DFT results

formula	symmetry	case	functional	remark	result
CN3Ti4	R-3m, rhombohedral	-0.75% isotropic strain within the (0001) plane	LDA	-	density of states within about 0.2 eV of the Fermi level 0.351 states/eV per atom
CMoSnTi	Pmm2, orthorhombic	under 3 GPa pressure	LDA	-	density of states within about 0.2 eV of the Fermi level 1.028 states/eV per atom
Fe4LaSi4Ti	C2/m, monoclinic	-	PBEsol	-	density of states within about 0.2 eV of the Fermi level 0.947 states/eV per atom; spin polarisation near the Fermi level -11.35 %; largest spin moment on one atom 0.120 μB
Mn3RuGe4	R3	at 4 GPa	PBE	-	density of states within about 0.2 eV of the Fermi level 0.531 states/eV per atom; spin polarisation near the Fermi level -22.22 %; largest spin moment on one atom 2.300 μB
Al4CuPt	P4/mmm, tetragonal	under 4 GPa pressure	PBE	-	density of states within about 0.2 eV of the Fermi level 0.345 states/eV per atom
CrH2Sc	Pmmm, orthorhombic	-	LDA	-	density of states within about 0.2 eV of the Fermi level 0.424 states/eV per atom; mean Fermi velocity 3.258 10⁵ m/s; spin polarisation near the Fermi level -12.27 %; largest spin moment on one atom 2.528 μB
germanium	R-3m, rhombohedral	-	rev-vdW-DF2	-	density of states within about 0.2 eV of the Fermi level 0.407 states/eV per atom; mean Fermi velocity 7.257 10⁵ m/s
NiPtRuSi6	Imm2, orthorhombic	-	PBEsol	-	density of states within about 0.2 eV of the Fermi level 0.245 states/eV per atom
TiPd2Te4Se2	P3m1	-	PBE+D3(BJ)	-	density of states within about 0.2 eV of the Fermi level 0.523 states/eV per atom
BiGaN2	P4/mmm, tetragonal	-	PBE	-	density of states within about 0.2 eV of the Fermi level 0.262 states/eV per atom; mean Fermi velocity 7.723 10⁵ m/s
CsCl-type CaHg	-	-	LDA	-	density of states within about 0.2 eV of the Fermi level 0.564 states/eV per atom; mean Fermi velocity 7.718 10⁵ m/s
AuNiSeTe	R3m, rhombohedral	under 12 GPa pressure	PW91	doubtful: the average over energy may be far from the value at the Fermi level itself, and can even change the other way	density of states within about 0.2 eV of the Fermi level 0.536 states/eV per atom